Computed values

When monoclinic Ga5As4Sb (Cm) (+3% strain applied along the [010] axis) is calculated with PBEsol (remark: doubtful: the gap is so narrow that the bands may be crossed or inverted), the calculated E_g is 0.12 eV.